DFT results

CaLaAsSe [R3m] | PBEsol (remark: doubtful) | mean electronic relative permittivity: 10.10 | long-wavelength refractive index (mean over directions): 3.178